First-principles data

- zinc-blende InP (F-43m, No. 216), point defect V_{In}, charge -1, spin 1, about C2v symmetry, nucleus: P with 4 In at 2.56 to 2.57 Å, 4.08 Å from the atom with the most spin, mean of 2 alike: r2SCAN on HSE06 geometries (remark: a lower, rearranged state exists; the ground state is unsure; the isotropic part lacks core polarization) isotropic ³¹P hyperfine coupling a 17.9 MHz, axial ³¹P hyperfine coupling b (A∥ = a + 2b) 8.03 MHz